- (10-1)-oriented Sr2ScSbO6 surface (space group #14), outermost layer O, subsurface O and O: DFT-r2SCAN surface energy 1.51 J/m²
- alpha-As2Te3 (space group C2/m), (100) surface, ending in Te over As: r2SCAN+rVV10 surface energy 0.21 J/m²
- (110)-oriented CsCl-type LiHg surface, outermost layer LiHg, subsurface LiHg: DFT-r2SCAN surface energy 0.57 J/m²
- La2Cu2O5 (space group Pbam), (111) surface, ending in O (out of LaCuO) over La, Cu, O, O, LaCu (out of LaCuO) and O: DFT-r2SCAN surface energy 1.10 J/m²